Relaxed structures from a DFT study of Si on C's site near the interface of SiO2 on 4H-SiC(1-100)

They can include metastable forms and reference structures, such as a clean host or a free molecule. Learned potentials proposed many of the starting structures, and made any amorphous part.

A periodic cell (C159H8O138Si225, charge +1, net moment 1 μB), relaxed in HSE06:
530
Lattice="12.3112 10.0772 0 -12.3112 10.0772 0 -0.1149 0.7693 25.09" pbc="T T T"
Si -4.687 5.17 0.19
Si 4.53 5.281 0.182
C -4.545 7.075 0.205
C 7.767 7.072 0.205
C -7.7 7.195 0.163
C 1.495 7.184 0.248
C 4.611 7.192 0.163
H -9.264 10.03 0.188
H 3.043 10.027 0.181
Si -4.684 15.245 0.192
Si 4.53 15.359 0.179
C 1.496 17.263 0.248
Si 1.481 5.295 0.322
Si 1.485 15.373 0.322
Si -1.564 5.149 0.355
C -1.567 7.04 0.371
Si -1.557 15.223 0.358
C -1.566 17.114 0.37
Si -0.027 2.65 1.147
Si 3.027 2.787 1.126
C -3.159 4.543 1.132
Si -9.249 7.763 1.137
Si -6.142 7.771 1.061
Si 3.061 7.762 1.135
Si 6.169 7.772 1.058
Si 6.097 12.77 1.142
Si 3.032 12.864 1.124
C -3.155 14.619 1.136
C -6.233 14.655 1.064
C 6.076 14.656 1.057
Si -3.129 2.697 1.228
C -0.013 4.537 1.176
C 3.037 4.678 1.194
Si -3.094 7.758 1.204
Si -0.028 7.762 1.185
Si 9.218 7.758 1.202
C -9.263 9.632 1.212
C -0.072 9.64 1.203
C 3.048 9.63 1.205
C -6.14 9.657 1.178
C -3.114 9.654 1.194
C 6.17 9.654 1.169
C 9.193 9.653 1.188
Si -0.009 12.727 1.163
Si -6.213 12.771 1.151
Si -3.115 12.776 1.232
C -0.006 14.613 1.181
C 3.039 14.757 1.191
Si -0.028 17.837 1.185
C -0.077 19.715 1.199
C 1.516 2.087 2.011
Si -10.815 10.27 2.042
Si -7.714 10.281 2.035
Si 1.505 10.274 2.043
Si 4.597 10.281 2.026
C -7.758 12.181 2.02
C 1.535 12.165 2.032
C 4.553 12.179 2.007
C -1.572 2.082 2.071
Si -4.64 10.264 2.1
Si -1.581 10.264 2.103
Si 7.666 10.27 2.092
Si 10.722 10.264 2.098
C -4.669 12.163 2.073
C -1.56 12.159 2.079
C 7.632 12.164 2.069
Si -6.199 5.215 2.876
Si -3.132 5.211 2.914
Si -0.035 5.206 2.943
Si 6.115 5.222 2.879
C -6.159 7.116 2.86
C -0.025 7.105 2.944
C 3.057 7.141 2.926
C 6.154 7.119 2.861
Si -3.12 15.294 2.914
Si -0.022 15.277 2.949
C -0.025 17.176 2.943
C 3.058 17.215 2.926
Si 3.043 5.256 2.952
C -3.099 7.107 2.952
Si 3.05 15.326 2.952
C -3.099 17.187 2.952
Si -1.582 2.705 3.828
Si 1.478 2.711 3.777
C -4.666 4.589 3.799
C -1.587 4.593 3.815
C 1.503 4.603 3.839
C 4.588 4.603 3.815
Si -7.704 7.747 3.789
Si -4.64 7.728 3.813
Si -1.561 7.733 3.837
Si 7.671 7.749 3.807
Si 1.512 7.76 3.818
Si 4.607 7.758 3.784
C -10.817 9.63 3.823
C -7.713 9.645 3.82
C 1.504 9.643 3.822
C 4.599 9.643 3.808
C 7.67 9.631 3.847
Si -7.748 12.794 3.806
Si -4.627 12.791 3.816
Si -1.555 12.783 3.834
Si 1.521 12.78 3.813
Si 4.573 12.784 3.796
Si 7.649 12.78 3.825
C -4.658 14.678 3.807
C -1.577 14.669 3.819
C 1.516 14.667 3.84
C 4.589 14.673 3.806
Si -1.56 17.81 3.836
Si 1.511 17.816 3.823
C -4.634 9.621 3.856
C -1.569 9.622 3.859
C 10.734 9.621 3.855
Si -0.037 0.182 4.72
C -0.045 2.083 4.704
Si -9.275 10.247 4.7
Si -6.177 10.245 4.72
Si -3.098 10.256 4.738
Si -0.025 10.264 4.723
Si 3.052 10.264 4.699
Si 6.126 10.267 4.708
Si 9.203 10.262 4.733
C -9.311 12.156 4.652
C -6.182 12.155 4.688
C -3.096 12.158 4.724
C -0.02 12.16 4.712
C 3.049 12.157 4.7
C 6.112 12.157 4.69
C 9.194 12.157 4.716
Si -4.646 5.208 5.58
Si -1.584 5.229 5.592
Si 4.588 5.245 5.578
Si 1.472 5.276 5.598
C -7.709 7.105 5.573
C -4.623 7.089 5.582
C -1.562 7.117 5.61
C 4.602 7.134 5.576
C 7.683 7.148 5.586
C 1.5 7.152 5.601
Si -1.56 15.306 5.595
Si 1.504 15.285 5.611
Si 4.591 15.288 5.581
Si -4.614 15.354 5.572
C -1.563 17.194 5.61
C 1.496 17.168 5.598
Si 2.791 2.82 6.358
Si -5.924 12.911 6.385
Si -0.099 2.711 6.475
C -3.108 4.589 6.482
C -0.054 4.604 6.494
C 3.012 4.672 6.477
Si -6.15 7.684 6.464
Si -3.098 7.736 6.489
Si -0.035 7.755 6.502
Si 3.058 7.752 6.48
Si 6.14 7.757 6.472
C -9.303 9.55 6.461
C -6.136 9.553 6.469
C -3.087 9.627 6.506
C -0.027 9.637 6.5
C 3.05 9.635 6.48
C 6.133 9.638 6.481
C 9.214 9.638 6.504
Si -3.034 12.789 6.494
Si -0.013 12.781 6.485
Si 3.049 12.777 6.47
Si 6.121 12.776 6.458
Si 9.19 12.78 6.489
C -6.15 14.746 6.458
C -3.093 14.68 6.484
C -0.038 14.667 6.5
C 3.054 14.666 6.494
C 6.123 14.661 6.464
Si -3.094 17.833 6.491
Si -0.031 17.812 6.5
Si 3.036 17.758 6.469
C -0.037 19.702 6.494
Si -7.746 12.121 7.298
C 4.59 12.153 7.328
C -1.595 2.087 7.397
C 1.406 2.077 7.354
Si -7.721 9.953 7.361
Si -10.815 10.248 7.367
Si -4.624 10.247 7.372
Si -1.55 10.266 7.4
Si 1.512 10.264 7.376
Si 4.591 10.262 7.355
Si 7.672 10.266 7.371
Si 10.747 10.267 7.395
C -4.557 12.154 7.369
C -1.525 12.164 7.405
C 1.51 12.155 7.36
C 7.655 12.156 7.354
C -6.159 7.094 8.248
C 6.152 7.136 8.248
Si -6.163 15.335 8.245
Si 6.128 15.283 8.236
Si -3.102 5.225 8.261
Si -0.055 5.232 8.278
Si 3.041 5.247 8.285
C -3.097 7.12 8.268
C -0.034 7.123 8.287
C 3.065 7.131 8.273
Si -3.088 15.313 8.265
Si -0.042 15.301 8.282
Si 3.055 15.282 8.284
C -3.095 17.204 8.267
C -0.034 17.195 8.287
C 3.064 17.174 8.272
Si 1.474 2.706 9.119
C -4.649 4.589 9.097
C 1.491 4.592 9.148
Si 4.626 7.745 9.149
C -4.625 9.636 9.147
C 4.6 9.622 9.123
C 7.687 9.639 9.144
Si -4.612 12.793 9.138
Si 1.494 12.771 9.129
Si 4.597 12.776 9.081
Si 7.666 12.781 9.121
C -4.644 14.677 9.104
Si -1.564 2.715 9.184
C -1.582 4.606 9.21
C 4.62 4.676 9.206
Si -7.683 7.666 9.173
Si -4.632 7.74 9.153
Si -1.578 7.749 9.185
Si 1.514 7.751 9.155
Si 7.685 7.759 9.155
C -7.706 9.535 9.17
C -10.803 9.632 9.152
C -1.55 9.639 9.178
C 1.504 9.633 9.157
C 10.763 9.64 9.175
Si -1.541 12.792 9.193
C -1.576 14.684 9.213
C 1.491 14.659 9.151
C 4.612 14.663 9.171
Si -1.574 17.827 9.184
Si 1.518 17.813 9.152
Si -7.673 12.925 9.353
C -9.259 12.12 9.915
C 3.057 12.123 9.913
Si -9.242 10.204 10.01
Si -6.176 10.245 10.004
Si 3.064 10.23 10.01
Si 6.135 10.268 9.993
Si 9.223 10.277 10.046
C -6.155 12.142 10.01
C 6.114 12.147 9.957
C -3.096 12.159 10.033
C 9.199 12.157 10.021
C -0.012 2.099 10.107
Si -3.085 10.274 10.052
Si -0.018 10.271 10.089
C -0.005 12.174 10.113
Si -0.019 20.347 10.085
Si -4.66 5.229 10.843
Si 1.481 5.242 10.919
C -4.626 7.132 10.936
C 1.522 7.13 10.932
C 4.672 7.144 10.946
C 7.686 7.139 10.937
Si -4.651 15.319 10.854
Si 1.486 15.308 10.918
C 1.522 17.201 10.929
Si -1.594 5.258 11.017
Si 4.66 5.271 11.028
C -7.639 7.084 10.952
C -1.598 7.152 10.991
Si -1.586 15.336 11.02
Si 4.653 15.277 10.991
C -1.597 17.229 10.991
Si -9.282 12.785 11.634
Si 3.039 12.772 11.611
C 3.038 4.594 11.743
Si 6.075 12.749 11.71
C 3.034 14.658 11.743
C -3.188 4.565 11.782
Si 3.108 7.71 11.781
Si -6.129 7.794 11.84
Si -0.029 7.763 11.809
Si 6.187 7.824 11.838
C -9.231 9.564 11.794
C 3.077 9.576 11.793
C -6.166 9.674 11.77
C -3.084 9.697 11.839
C 6.147 9.689 11.759
C 9.228 9.699 11.834
Si -6.216 12.758 11.77
Si -3.084 12.765 11.805
Si 9.213 12.764 11.791
C -3.182 14.643 11.788
Si -0.026 17.837 11.808
Si 3.113 17.762 11.777
Si -0.017 2.754 11.921
C -0.044 4.649 11.925
Si -3.133 7.819 11.874
C -0.014 9.626 11.885
Si -0.003 12.83 11.928
C -6.092 14.634 11.871
C 6.215 14.618 11.854
C -0.042 14.726 11.927
Si -3.131 17.902 11.874
C -0.013 19.702 11.881
Si 4.598 10.284 12.649
C -7.794 12.169 12.594
C 4.52 12.171 12.587
C 7.611 12.2 12.633
C 1.608 2.047 12.658
C -1.573 2.088 12.71
Si -10.738 10.215 12.691
Si 1.573 10.225 12.693
Si -7.715 10.273 12.653
Si -4.651 10.329 12.681
Si 7.658 10.337 12.669
C 1.62 12.128 12.655
C -4.682 12.2 12.666
C -1.562 12.164 12.72
Si -1.541 10.291 12.796
Si 10.767 10.293 12.791
O -3.613 4.942 13.133
O -3.598 15.027 13.142
O 3.278 6.925 13.226
O 3.272 16.998 13.23
O -0.077 7.099 13.306
O -0.072 17.177 13.306
Si 2.984 15.407 13.448
Si 2.98 5.34 13.454
O -5.918 7.499 13.464
O 6.395 7.512 13.46
O -3.336 7.566 13.502
Si -5.133 14.536 13.536
Si 7.16 14.52 13.518
O -3.335 17.649 13.502
Si 0.074 5.506 13.617
Si 0.08 15.583 13.617
H -1.641 2.478 13.735
H -1.625 12.551 13.746
O 2.122 2.531 13.928
O 2.128 12.603 13.933
O -4.974 12.923 13.896
O 7.323 12.91 13.871
H -7.678 9.828 14.059
H 4.638 9.827 14.052
Si -8.55 12.859 14.132
Si 3.768 12.856 14.122
O 1.556 5.246 14.189
O -10.57 9.718 14.22
O -4.696 9.72 14.19
O 1.736 9.714 14.219
O 7.619 9.733 14.182
O 1.56 15.319 14.189
O 3.996 4.405 14.317
Si -4.646 8.093 14.338
Si 7.666 8.108 14.336
O 4.002 14.481 14.317
O -1.486 9.83 14.366
O 10.83 9.833 14.362
O -0.926 5.088 14.809
O -0.924 15.168 14.807
O -5.676 5.115 14.851
O -5.669 15.207 14.863
O -8.116 12.165 15.491
O 4.202 12.165 15.487
O 2.797 7.746 15.747
Si 1.768 9.005 15.669
O 2.8 17.824 15.747
Si 1.771 19.082 15.669
O -4.648 7.822 15.928
O 7.664 7.832 15.926
Si -1.121 9.418 15.897
Si -1.118 19.498 15.893
O 0.242 8.534 15.96
O 0.244 18.612 15.957
Si -0.969 4.684 16.376
Si -0.97 14.76 16.374
Si -6.201 15.248 16.388
Si 6.112 15.241 16.377
O -1.285 3.1 16.459
O -7.228 6.415 16.456
O 5.076 6.415 16.46
O -1.287 13.176 16.455
O -2.35 8.681 16.607
O -2.349 18.764 16.603
O -10.014 10.104 16.747
O 2.293 10.102 16.749
Si -8.315 7.53 16.835
Si 3.99 7.534 16.838
O -0.796 10.702 16.797
O 11.521 10.704 16.794
Si -8.106 12.919 16.927
Si 4.204 12.919 16.921
O -6.82 13.867 16.953
O 5.489 13.869 16.958
O 2.962 3.855 17.108
O 0.46 4.929 17.135
O -2.174 5.452 17.104
O -7.678 9.028 17.091
O 4.63 9.029 17.093
O 2.959 13.931 17.102
O 0.455 15.006 17.137
O -2.182 15.525 17.097
O -4.875 5.27 17.242
Si -3.799 8.355 17.243
Si 8.515 8.36 17.242
O -4.884 15.355 17.262
Si -0.609 2.039 17.474
Si -0.611 12.117 17.474
O 0.94 2.428 17.714
Si -8.709 10.15 17.72
Si 3.599 10.154 17.72
O 0.937 12.504 17.714
Si 1.537 3.927 17.844
Si 1.536 14.003 17.841
O -8.116 11.646 17.93
O 4.19 11.649 17.928
Si -3.511 5.533 18.011
O -4.53 9.638 17.966
O 7.783 9.641 17.967
Si -3.51 15.614 18.015
O 3.26 7.114 18.224
O 3.265 17.188 18.221
O -3.635 7.141 18.338
O -3.628 17.223 18.336
O -1.27 2.144 18.934
O -1.274 12.225 18.933
O -3.439 4.368 19.151
O -9.114 9.601 19.188
O 3.197 9.604 19.19
O -3.434 14.449 19.155
O 1.807 4.334 19.38
O 1.806 14.411 19.377
Si -4.299 10.21 19.503
Si 8.012 10.21 19.504
Si -8.975 8.024 19.559
Si 3.335 8.027 19.561
O -2.73 9.797 19.637
O 9.582 9.798 19.639
O -4.429 11.87 19.783
O 7.881 11.869 19.787
O -7.501 7.78 20.16
O 4.809 7.779 20.16
Si -3.762 13.333 20.317
Si 8.547 13.332 20.317
O -0.618 8.176 20.365
O -0.616 18.255 20.363
Si -1.036 2.174 20.536
O 2.079 7.632 20.467
O -5.308 9.323 20.469
O 7.004 9.32 20.469
Si -1.036 12.252 20.534
O 2.08 17.706 20.464
Si -1.644 9.388 20.756
Si -1.644 19.464 20.757
Si 1.203 4.348 20.877
Si 1.203 14.426 20.874
O 0.19 3.099 21.021
O 0.189 13.176 21.019
O -2.414 2.804 21.093
O 0.4 5.751 21.059
Si 0.613 7.359 21.074
Si -6.208 8.079 21.072
Si 6.104 8.076 21.072
O -0.787 10.735 21.054
O 11.523 10.735 21.057
O -2.414 12.88 21.094
O 0.398 15.829 21.057
Si 0.614 17.435 21.072
O -5.385 6.689 21.252
O 6.926 6.685 21.253
O -4.538 14.265 21.437
O 7.775 14.268 21.436
O 2.43 14.231 21.95
O 2.432 4.151 21.952
O -2.636 8.982 21.958
O 9.677 8.975 21.957
Si -4.52 5.654 22.166
Si -4.521 15.727 22.168
O -3.082 6.433 22.361
O -3.082 16.504 22.363
O -6.823 8.363 22.534
O 5.489 8.357 22.535
O 0.629 7.899 22.584
O 0.633 17.977 22.582
Si -2.941 7.895 23.077
O -9.374 8.982 23.136
O 2.936 8.975 23.134
Si -2.939 17.967 23.077
Si 2.744 4.511 23.497
Si 2.741 14.591 23.495
Si -7.836 8.939 23.624
Si 4.474 8.935 23.622
O -5.004 5.475 23.718
Si 1.407 8.795 23.655
O -11.549 10.303 23.698
O 0.765 10.303 23.7
O -5.003 15.547 23.721
Si 1.408 18.873 23.654
O 4.092 5.421 23.766
O -7.344 10.501 23.762
O 4.963 10.498 23.755
O 4.089 15.502 23.762
O 1.46 5.42 23.919
O -4.31 8.244 23.925
O 8.004 8.24 23.925
O -1.818 10.947 23.911
O 10.486 10.94 23.905
O -4.665 10.981 23.883
O 7.643 10.977 23.874
O 1.458 15.501 23.917
H -1.627 5.501 24.036
H -1.623 15.572 24.04
O -1.667 8.118 24.058
O -1.665 18.189 24.058
Si -0.336 1.035 24.57
O 2.865 3.267 24.574
Si -0.329 11.115 24.576
Si -6.138 11.198 24.573
Si 6.17 11.197 24.565
Si -3.24 11.285 24.617
Si 9.065 11.284 24.611
O 2.859 13.347 24.571
O -0.109 2.654 24.763
O -0.092 12.732 24.778
O -6.352 12.805 24.768
O 5.958 12.804 24.757
O -3.227 12.905 24.826
O 9.077 12.903 24.821
